harmonic transition-state theory on r²SCAN+rVV10//rev-vdW-DF2 predicts that cyclo[C(CHCH)CHCHCHCH]* → cyclo[C(CHC)CHCHCHCH]* + H* on Al/Ru-terminated RuAl(110) (remark: the same calculation in rev-vdW-DF2 missed its lab check on barriers; the slab's lower magnetic state isn't used) has a log10 kf(200 °C) in s⁻¹ of 9.0, a log10 kf(300 °C) in s⁻¹ of 9.7, a log10 kf(400 °C) in s⁻¹ of 10.3 and a log10 of the reverse rate constant in s⁻¹ at 300 °C, per site at unit coverages of 6.8.